Calculated properties

bare Cu(111), reaction [C4H9S]* + MoCl5 → Cl* + [C4H9S]MoCl4 at a full inhibitor layer of butanethiol (bound by BuSH → C4H9S* + ½ H2; 6.1 per nm²), less one molecule per cell,, 1.48 nm² cell by r2SCAN+rVV10 → net Bader charge of the reacting Cu atom at the TS 0.14 e, net Bader charge of the reacting S atom at the TS -0.47 e, net Bader charge of the reacting Mo atom at the TS 1.68 e, net Bader charge of the reacting Cl atom at the TS -0.60 e